| crystal | symmetry | case | theory | result |
|---|---|---|---|---|
| Fe₃GaN | Cmcm, no. 63 | +1.5% equibiaxial strain in (001) | BLYP | density of electronic states g(E) within roughly 0.2 eV on either side of the Fermi level 0.855 states/eV per atom; spin polarization near EF -46.95 %; maximum local spin moment 1.975 μB |
| Sc2Mn2Ga2C | C2/m | at 5 GPa | vdW-DF3-opt2 | density of electronic states g(E) within roughly 0.2 eV on either side of the Fermi level 0.560 states/eV per atom |
| Ti6Ge2Pt | P-62m | on the lattice of Ti6Ge2Si | DFT-LDA | density of electronic states g(E) within roughly 0.2 eV on either side of the Fermi level 1.333 states/eV per atom |
| TiCo4Ni | F-43m | - | GGA-PBEsol | density of electronic states g(E) within roughly 0.2 eV on either side of the Fermi level 1.556 states/eV per atom; spin polarization near EF -69.93 %; modulus of rigidity (Hill average) 86.35 GPa; Young's modulus (Voigt–Reuss–Hill average) 226.4 GPa; second-order elastic constant C11 299.7 GPa; second-order elastic constant C12 149.4 GPa |
| CrRh₅ | P4/mmm, no. 123 | +2.4% axial strain in the [100] direction | AM05 | density of electronic states g(E) within roughly 0.2 eV on either side of the Fermi level 1.198 states/eV per atom |
| NbS₂ | - | 2D form, in-plane uniaxial ε = +2%, ⊥ shortest lattice translation, other dimensions kept constant | GFN1-xTB (tight binding) | density of electronic states g(E) within roughly 0.2 eV on either side of the Fermi level 1.219 states/eV per atom; strain energy per atom 1.991 meV atom⁻¹; uniaxial stress (tension positive) 0.827 N/m |
| HfPdSb | P6̄2m, no. 189 | +1% (0001) biaxial strain, out-of-plane dimension fixed | BLYP | density of electronic states g(E) within roughly 0.2 eV on either side of the Fermi level 0.771 states/eV per atom |
| Ba2HfTaO6 | P4/mmm | +2% biaxial strain in the (110) plane, other dimensions held | r²SCAN | density of electronic states g(E) within roughly 0.2 eV on either side of the Fermi level 0.258 states/eV per atom; average in-plane normal stress (+ tensile, − compressive) 7.932 GPa |